Calculated properties

Compound & Space group & Case & Method & Result \\
\hline
Zr2Co2Ga & P4/mbm & - & r²SCAN & ΔE_f -0.37 eV/atom \\
LaAu11Ga & C2/m & neutral Ga vacancy, Ga-rich & r²SCAN & E_form 0.79 eV \\